First-principles data

Crystal	Symmetry	Case	Theory	Remark	Result
low-density amorphous InGaZnO₄ (5.53 g/cm³)	-	O atom (bonded to 1 In, 1 Ga and 2 Zn; 3.59 Å from the defect) at an O vacancy holding one H (charge +1; as H on metal; the missing O was bonded to 2 In and 1 Ga; nearest metals In at 2.1 Å, In at 2.2 Å, Ga at 2.9 Å, Zn at 3.8 Å and Zn at 4.1 Å)	DFT-r2SCAN	not checked against measurements; a learned potential made the glass; without the cell's charged background, about 0.2 eV higher per unit of positive charge; with the core hole its sign may differ	initial-state O 1s binding energy relative to the average for oxygen in the defect-free film 0.36 eV; change in the atom's initial-state O 1s binding energy on introducing the defect 0.09 eV
the reaction Mo(CH2CHCH2)(Cp)* → Mo(Cp)* + CH2CHCH2* on Mo(111)	-	-	rev-vdW-DF2	this method puts whole depositions too far uphill	Δ_rE for separately adsorbed species -0.53 eV
Si(110) slab with H atoms on the remaining surface sites	-	band of the rock of SiH3 bonded to Si (mixed with the rock of SiH2 bonded to two Si; 2 modes per cell) at the reacting site before the step Si2H5* → SiH* + SiH4(g) (at two bonded surface atoms (Si-Si2H5 and Si-H)), computational cell 1.3 nm² in area	rev-vdW-DF2	not checked against measurements	IR intensity per cell with the field normal to the surface 15 km/mol
gas-phase dissociative ionization e⁻ + GaBr3(SMe2) → GaBr2(SMe2)⁺ + Br + 2 e⁻	-	-	B2GP-PLYP-D3(BJ)//ωB97X-D3(BJ)	not checked against measurements	thermochemical onset at 0 K 10.12 eV
Ir	Fm-3m	free-standing 1.16 nm thick (100) film, 6 atomic layers, with 6.7 Cl atoms/nm² adsorbed in an ordered layer on the top face, 300 K, current along [011]	PBEsol + non-self-consistent spin-orbit coupling on rescaled r2SCAN geometries	not checked against measurements	G_ball/W (ΔE_F = -0.2 eV) 17.9 G₀/nm; G_ball/W (ΔE_F = -0.1 eV) 16.8 G₀/nm; G_ball/W (ΔE_F = +0.1 eV) 16.7 G₀/nm; G_ball/W (ΔE_F = +0.2 eV) 16.7 G₀/nm
amorphous Si3N4 with 4.3 NH2 and 4.3 NH per nm²	-	reaction Hhfac → C5HO2F6* + H* (Hhfac = hexafluoroacetylacetone (enol)), 1.16 nm² cell	rev-vdW-DF2//r2SCAN+rVV10	not checked against measurements; its edge-sharing tetrahedra may be unusually reactive; one patch of a glass that a learned potential made; the slab has a lower form	reaction energy before product desorption, relative to the separated reactants -1.25 eV
the reaction H2* + Cl* → HCl* + H* on Ru(0001) precovered with 6.9 Cl per nm²	-	1.02 nm² cell	optB88-vdW//rev-vdW-DF2	the same calculation in rev-vdW-DF2 missed its lab check on clean surfaces' barriers; it binds differently on the clean surface; the clean surface's value is doubtful	difference in gas-referenced transition-state energy between the covered and clean surfaces (covered − clean) 1.13 eV
gas-phase reaction Al(CH3CH(CH2)CH3)2(CH3O) → Al(CH3CH(CH2)CH3)(CH3CHCH2)(CH3O) + CH3	-	-	a collision-limit estimate on ωB97M-V//PBE0-D3(BJ) with Lindemann falloff	not checked against measurements	log10 of the upper-bound first-order rate constant (s⁻¹) at 300 °C under 100 Pa of N₂ -11.0
formation of RhCl₂ and SiH₃Cl from RhCl₃ and SiH₃ via gas-phase abstraction	-	-	transition-state theory with Eckart tunneling on ωB97M-V//ωB97X-D3(BJ)	not checked against measurements; in ωB97M-V at 300 °C it's limited by collisions, so only an upper bound; a ground state's spin is unsure; needs a change of spin, so may be far slower; overstated, as the saddle lies below the reactants	log10 of the reaction probability per collision (100 °C, doublet path, high-pressure limit) 0.0; log10 of the reaction probability per collision (200 °C, doublet path, high-pressure limit) 0.0; log10 of the reaction probability per collision (300 °C, doublet path, high-pressure limit) 0.0; log10 of the reaction probability per collision (400 °C, doublet path, high-pressure limit) 0.0
H adatom on Rh(111) precovered with 2.0 CN per nm²	-	slab area 1.01 × 10⁻¹⁴ cm² per cell	rev-vdW-DF2	this method missed its lab check on clean surfaces	formation energy E_f with respect to gaseous H₂ -0.48 eV; ΔΔE_ads vs. clean surface (positive = weaker binding) 0.04 eV
one added water molecule (whole or as two hydroxyls) in amorphous In-Ga-Zn oxide (In:Ga:Zn = 2:1:1)	-	at a site beside a void where it rests at charge 0 as two hydroxyls, with O bonded to Zn at 2.06 Å, In at 2.11 Å, and O bonded to Ga at 1.85 Å, Zn at 2.04 Å	DFT-r2SCAN	a learned potential made the glass; not checked against measurements, and a related check on crystals missed; one site in one model	relative energy of the two-OH form (intact molecule taken as zero) -0.36 eV
non-crystalline Si₄O₅N₂	-	one Ne atom, at the bottleneck of one simulation cell, within a ring of 7 Si, 3 N and 4 O, centered 2.2 Å from the nearest atom of the unperturbed glass, shortest contact Ne···O 2.40 Å	r2SCAN+rVV10	a learned potential made the glass	length of the jump through the saddle point 6.1 Å; largest net atomic displacement in the glass network on barrier crossing 0.1 Å; hopping barrier for that one jump from its shallower minimum, using coarser settings 0.31 eV; migration energy E_m for that individual jump from its deeper side, computed with coarser settings 0.42 eV
ordered Hf₀.₅Zr₀.₅O₂	#7	Zn substituting for Hf (Zn_Hf), ordered alloy, lowest-energy configuration for each charge state	DFT-HSE06	not checked against measurements	change in defect formation energy at -1.5% volumetric strain under hydrostatic deformation, charge state -2, Fermi level at the VBM 64 meV; change in defect formation energy at +1.5% volumetric strain under hydrostatic deformation, charge state -2, Fermi level at the VBM -64 meV; strain-induced shift in formation energy under -2% in-plane biaxial strain on (001), q = -2, E_F = E_VBM 12 meV; strain-induced shift in formation energy under +2% in-plane biaxial strain on (001), q = -2, E_F = E_VBM -86 meV; strain-induced shift in formation energy for charge state q = -2 with E_F at the valence band maximum, uniaxial stress along [100], ε = -1% -30 meV; strain-induced shift in formation energy for charge state q = -2 with E_F at the valence band maximum, uniaxial stress along [100], ε = +1% 21 meV
Ni/Si-terminated NiSi(111) with adsorbed CH₃NCH₂CHN(CH₂)CH₃	-	-	rev-vdW-DF2	this method missed its lab check	formation energy w.r.t. CH₄(g) + NH₃(g) + H₂(g) 3.64 eV
IrSrGe₃	#107	r²SCAN geometry	LAK + Boltzmann transport with a constant mean free path	not checked against measurements	orbital MR (B ⊥ I, Bλ = 100 T nm, three-axis average) 0.70 %; orbital MR (B ⊥ I, Bλ = 1000 T nm, three-axis average) 28 %; orbital Δρ/ρ (B ∥ I, three-axis average, Bℓ = 100 T nm) 0.27 %; orbital Δρ/ρ (B ∥ I, three-axis average, Bℓ = 1000 T nm) 9.9 %
Mo atom inserted into amorphous HfSiO₄	-	E_F halfway between the valence and conduction band edges	HSE06 on r2SCAN geometries	not checked against measurements; a learned potential made the glass; a higher charge may be more stable	ground-state charge state 2 e
two-atom system of uncharged Ar and Se in free space	-	lowest-energy electronic solution found, classical scattering integral over the repulsive part of the pair potential, energy as E_CM	scalar-relativistic PBE0	not checked against measurements	transport cross section at 100 eV 3.91 Å²; transport cross section at 300 eV 2.30 Å²; transport cross section at 1000 eV 1.11 Å²; transport cross section at 3000 eV 0.539 Å²
hydroxylated m-HfO₂(1̄11) with terminal and bridging OH coverages of 2.3 and 2.3 nm⁻²	-	C atom (bonded to 2 H, C and Zn) of intact adsorbed ZnEt2, surface concentration Γ = 0.76 nm⁻²	PBEsol ΔSCF on r2SCAN+rVV10 geometries	not checked against measurements	core-level C 1s binding-energy shift (relative to C bonded to 2 H, C and Zn in gaseous ZnEt2) -1.13 eV
diamond-cubic Ge	Fd-3m	N on Ge's site next to interstitial H, at the measured lattice, charge 0, C3v symmetry, local vibrational mode: the 3rd highest of 4	RPBE	-	ω_harm (64-site cell, 1 k-point) 420 cm⁻¹
wurtzite GaN co-doped with Zn (25% of cation sites) and Si (25% of cation sites)	-	zero pressure, one Ga₂₄Zn₁₂Si₁₂N₄₈ SQS	DFT-PBEsol	the same calculation in r2SCAN+rVV10 missed its lab check	ε_xx^∞ (x ⊥ c) 5.73; optical dielectric constant along the c-axis 5.92
gas-phase reaction Sb(NEt2)3 + H2O → Sb(NEt2)2(OH) + HNEt2	-	-	PBE0-D3(BJ)	not checked against measurements; the barrier from the reactants' complex may be much higher	enthalpy of activation at 298 K (one step, relative to separated reactants) 12.3 kJ/mol; activation entropy at 298 K and 1 bar for a single step, relative to separated reactants -169 J/(mol K)
Nb(110) bearing 0.8 terrace Cl per nm²	-	etch step *Nb + *Cl → NbCl(g) (the Nb is an adatom, and takes Cl from the terrace), periodic surface cell, 1.23 nm² in area	r2SCAN+rVV10	not checked against measurements	ΔE_rxn (to adsorbed products) 0.25 eV
V_O near the a-SiO₂/a-InGaZnO₄ interface, model 2	-	site in the amorphous SiO₂ film, 4.4 Å off interface 2, CN = 2 (Si)	TASK	one site in one model; shallow levels aren't counted	stable charge state at the VBM of amorphous InGaZnO₄ 2 e; stable charge q with the Fermi energy at the amorphous InGaZnO₄ conduction-band edge 0.00 e
gaseous GeCl2I2	-	name: dichlorodiiodogermane	PBE0-D3(BJ)//ωB97X-D3(BJ)	not checked against measurements; probably a little low, as the bonds to iodine come out too short	EA_v 1.47 eV; vertical photodetachment energy of the anion 3.32 eV